Q: What does r2SCAN give for Al$_{4}$Ni$_{14}$Co$_{26}$PrLiB$_{12}$ in R3m, no. 160 (remark: 4f moments left out)?
A: The net magnetic moment μ is 0.68 μB/atom.

Q: What does r2SCAN give for Zr$_{2}$Sc$_{3}$CN$_{4}$ in R$\bar{3}$m, no. 166?
A: The volume is 11.9 Å³ per atom.

Q: What does r2SCAN give for Ir$_{3}$Au$_{2}$Hg$_{3}$Te$_{6}$ in Cmcm, no. 63?
A: The G is 27 GPa and the modulus of elasticity is 73 GPa.

Q: What does r²SCAN+rVV10 give for the (0001) surface of LaBN2 in R-3c?
A: The surface energy is 1.45 J m-2.

Q: What does r2SCAN give for Fe$_{5}$TiSi$_{2}$ in P4/mmm, no. 123?
A: The crystal density is 7.28 g/cm^3, the decomposition energy (negative if stable) is 71 meV/atom, the cohesive energy E$_{c}$ is 4.97 eV per atom and the electronic density of states at the Fermi level N(E$_{F}$) is 0.44 per eV per atom.

Q: What does r2SCAN give for a (011)-oriented CuRh$_{7}$Ge$_{8}$ surface in Pm, no. 6 (remark: on the first side of (011), next to Cu and Rh)?
A: The r²SCAN co-adsorption energy of adjacent H$_{2}$ fragments is -0.26 eV.

Q: What does r2SCAN give for Mn2InN in P63/mmc?
A: The G is 46 GPa and the modulus of elasticity is 118 GPa.

Q: What does r²SCAN+U give for IrCo$_{7}$As$_{16}$O$_{48}$ in C2/m, no. 12?
A: The G is 85 GPa and the modulus of elasticity is 218 GPa.

Q: What does r²SCAN+rVV10 give for PdSr$_{4}$O$_{5}$ in I4/m, no. 87?
A: The volume is 15.7 Å³ per atom.

Q: What does r²SCAN+rVV10 give for InNb$_{4}$Na in P4/nmm, no. 129?
A: The calculated bandgap energy is 0.00 eV.

Task: estimate the r2SCAN result for Os$_{3}$CoSi$_{6}$ in P$\bar{4}$c2, no. 116.
Answer: incompressibility 228 GPa

Q: What does r²SCAN+U give for Mo$_{5}$VBa$_{6}$O$_{24}$ in P$\bar{1}$, no. 2 (spin polarisation off)?
A: The E$_{form}$ is -2.65 eV per atom.

Q: What does r2SCAN give for a (100)-oriented NbAlPb$_{2}$O$_{6}$ surface in Fm$\bar{3}$m, no. 225?
A: The surface energy is 0.84 J m-2.

Q: What does r²SCAN with spin-orbit coupling give for GaZn$_{2}$CuTe$_{4}$ in I$\bar{4}$2m, no. 121?
A: The r²SCAN-calculated overall uniaxial share of spin polarisation at the valence band edge is 50 %, the spin splitting at the bottom of the conduction band with the r2SCAN meta-GGA is 0.000 meV, the CBM k-linear spin-splitting strength (r2SCAN+SOC) is 0.01 eV Å, the Rashba-like share of the spin pattern at the bottom of the conduction band (r2SCAN meta-GGA) is 0.00 % and the valley splitting Δ$_{v}$ of the valence band edge at the r²SCAN level is 0.000 meV.

Q: What does HSE06+D3 give for ZnBeRb$_{2}$As$_{2}$ in Pccm, no. 49?
A: The E$_{form}$ is -0.47 eV per atom.

Task: estimate the r²SCAN+U result for Cu$_{2}$O in C2/m, no. 12.
Answer: crystal density 6.15 g/cm^3 and decomposition energy (negative if stable) 50 meV/atom
As measured, Cu2O (cuprite, Pn-3m) has a density of 5.91 g/cm³.